Calculated properties

tetragonal Cu2Si2Y in P4/nmm | r2SCAN meta-GGA | interband imaginary permittivity ε″ at 0.5 eV 58 | interband imaginary permittivity ε″ at 0.75 eV 31 | interband imaginary permittivity ε″ at 1 eV 21 | interband imaginary permittivity ε″ at 1.25 eV 19 | interband imaginary permittivity ε″ at 1.5 eV 19 | interband imaginary permittivity ε″ at 2 eV 18